r2SCAN+rVV10 run on ε-InSe (space group P-6m2) finished: average electron effective mass = 0.10 m_e; vs experiment: InSe (phase not stated): electron mass 0.143 m_e